Simulation summary

formula	case	theory	remark	charge state of lowest formation energy for EF from Ev to Ec of monolayer WSe₂ [e]
Hf2=O• dangling bond near the a-HfO₂/1L WSe₂ interface	at a depth of 1.4 Å in amorphous HfO₂ from interface 2	TASK	one site in one model; shallow levels aren't counted	-1